Calculations on the dissociation of adsorbed C₂H₄ into adsorbed CH₂CH and H on Ir(111) with harmonic transition-state theory on RPBE//rev-vdW-DF2 yield a log10(kf/s⁻¹) at 200 °C of 9.7, a log10(kf/s⁻¹) at 300 °C of 10.2, a log10(kf/s⁻¹) at 400 °C of 10.5, a log10 of the reverse rate coefficient in s⁻¹ per surface site at 300 °C, for unit coverages of the reacting species of 8.8 and a log10 of the fraction of gas-phase collisions with the surface that lead to reaction at 300 °C of -1.8.
With harmonic transition-state theory on optB88-vdW//rev-vdW-DF2, we obtain for CHC(O)O* → CO₂* + CH* on Rh(111) (remark: the same calculation in rev-vdW-DF2 missed its lab check on barriers) a log10(kf/s⁻¹) at 200 °C of 9.0, a log10(kf/s⁻¹) at 300 °C of 9.7, a log10(kf/s⁻¹) at 400 °C of 10.2 and a log10 of the reverse rate coefficient in s⁻¹ per surface site at 300 °C, for unit coverages of the reacting species of 1.3.
Calculations on *CHCCH → *CHC + *CH on the Si-terminated (111) facet of CoSi₂ with harmonic transition-state theory on optB88-vdW//rev-vdW-DF2 (remark: the same calculation in rev-vdW-DF2 missed its lab check on barriers) yield a log10(kf/s⁻¹) at 200 °C of -0.7, a log10(kf/s⁻¹) at 300 °C of 1.6, a log10(kf/s⁻¹) at 400 °C of 3.3 and a log10 of the reverse rate coefficient in s⁻¹ per surface site at 300 °C, for unit coverages of the reacting species of 10.0.
Calculations on the splitting of surface-bound AlH₃(N(CH₃)₃) into surface-bound AlH₃ and N(CH₃)₃ fragments on the (110) face of molybdenum with harmonic transition-state theory on rev-vdW-DF2 (remark: this method missed its lab check on barriers; the barrier may be too low, as DFT didn't follow the whole path; it probably has a faster way to split) yield a log10(kf/s⁻¹) at 200 °C of -1.0, a log10(kf/s⁻¹) at 300 °C of 1.4, a log10(kf/s⁻¹) at 400 °C of 3.1, a log10 of the reverse rate coefficient in s⁻¹ per surface site at 300 °C, for unit coverages of the reacting species of 5.5 and a log10 of the fraction of gas-phase collisions with the surface that lead to reaction at 300 °C of 0.0.